reaction Ru(EtCp)* → Ru(cyclo[C(CH2CH2)CHCHCHCH])* + H* on Ru(10-11) | optB88-vdW//rev-vdW-DF2 (remark: this method puts whole depositions too far uphill) | reaction energy (each species adsorbed separately) -0.09 eV